Calculated properties

cubic K2SnCl6 (110)/cubic Si (100) interface, lattice match 3; r2SCAN+rVV10; shortest distance across 2.13 Å; interface dipole -0.384 eV
tetragonal XeIF7 (110)/monoclinic AlGa3N4 (010) [wurtzite (11-20)] interface, lattice match 2; r2SCAN+rVV10 with HSE06 band edges; valence offset (film less substrate) -2.22 eV; conduction offset (film less substrate) -1.26 eV
tetragonal MgF2 (110)/hexagonal BN (0001) interface; r2SCAN+rVV10 with HSE06 band edges; valence offset (film less substrate) -4.90 eV; conduction offset (film less substrate) -0.788 eV
Ti4GeN3 in P63/mmc, partner: Al(111), face: (0 0 1); DFT-r2SCAN; work of adhesion to Al(111) by r2SCAN 4.12 J/m²